Task: estimate the GGA-PBEsol result for wurtzite AlN alloyed with In at 16.7% of the cation sites ((0001) film, in-plane biaxial strain -2%, a single quasi-random Al$_{40}$In$_{8}$N$_{48}$ configuration) (remark: not checked against measurements).
Answer: ε$_{⊥}$^S (static, E ⊥ c) 8.62 and static dielectric constant parallel to c at constant strain, ε$_{∥}$^S 10.03

Task: estimate the GGA-PBEsol result for Ca-Zr co-doped wurtzite AlN with 8.33% Ca and 8.33% Zr on the cation sites ((0001) film, in-plane biaxial strain +2%, a single quasi-random Al$_{40}$Ca$_{4}$Zr$_{4}$N$_{48}$ configuration) (remark: not checked against measurements).
Answer: ε$_{⊥}$^S (static, E ⊥ c) 9.92 and static dielectric constant parallel to c at constant strain, ε$_{∥}$^S 12.97

Q: What does GGA-PBEsol give for wurtzite GaN alloyed with La at 33.3% of the cation sites ((0001) film, in-plane biaxial strain +2%, a single quasi-random Ga$_{32}$La$_{16}$N$_{48}$ configuration) (remark: not checked against measurements)?
A: The ε$_{⊥}$^S (static, E ⊥ c) is 18.57 and the static dielectric constant parallel to c at constant strain, ε$_{∥}$^S is 23.23.

Q: What does HSE give for wurtzite AlN alloyed with Gd at 25% of the cation sites (zero pressure, one Al$_{36}$Gd$_{12}$N$_{48}$ SQS)?
A: The ε$_{⊥}$^S (static, E ⊥ c) is 10.03 and the static dielectric constant parallel to c at constant strain, ε$_{∥}$^S is 12.51.

Q: What does r²SCAN give for wurtzite Al0.67Sc0.33N with Lu on 12.5% of the cation sites (stress-free, one quasi-random Al26Sc16Lu6N48 cell)?
A: The ε$_{⊥}$^S (static, E ⊥ c) is 10.02 and the static dielectric constant parallel to c at constant strain, ε$_{∥}$^S is 14.71.

Q: What does r²SCAN give for wurtzite AlN with Mg on 12.5% of the cation sites and Zr on 12.5% of the cation sites, with the dopants filling whole columns along c (stress-free, Al36Mg6Zr6N48 cell)?
A: The ε$_{⊥}$^S (static, E ⊥ c) is 8.87 and the static dielectric constant parallel to c at constant strain, ε$_{∥}$^S is 12.26.

Q: What does GGA-PBEsol give for Sr-Ti co-doped wurtzite GaN with 8.33% Sr and 8.33% Ti on the cation sites (zero pressure, one Ga$_{40}$Sr$_{4}$Ti$_{4}$N$_{48}$ SQS) (remark: not checked against measurements)?
A: The ε$_{⊥}$^S (static, E ⊥ c) is 11.83 and the static dielectric constant parallel to c at constant strain, ε$_{∥}$^S is 14.12.

Q: What does GGA-PBEsol give for wurtzite Al$_{0.83}$Sc$_{0.17}$N alloyed with Lu at 12.5% of the cation sites (zero pressure, one Al$_{34}$Sc$_{8}$Lu$_{6}$N$_{48}$ SQS)?
A: The ε$_{⊥}$^S (static, E ⊥ c) is 9.73 and the static dielectric constant parallel to c at constant strain, ε$_{∥}$^S is 13.19.